Simulation summary

Li2AgBiBr6 (R3) (+1% biaxial strain in the (0001) plane) was studied in r²SCAN (remark: without LO-TO splitting), where its highest phonon wavenumber at q = 0 (without LO–TO splitting) equals 220 cm^-1. Within revTPSS, SrCaMo2O8 (I-4) (remark: doubtful: it includes the strain energy of another functional's geometry) is found to have a heat of formation of -2.48 eV atom⁻¹.